DFT results

[HISS+SOC] TaIrO4 [C2/m], (100) surface, 11.9 Å film: theoretical VBM–CBM gap = 3.71 eV
[DFT-r2SCAN] Nb4SnC2S [No. 187], (11-20) facet, 8.1 Å thick: workfunction = 3.91 eV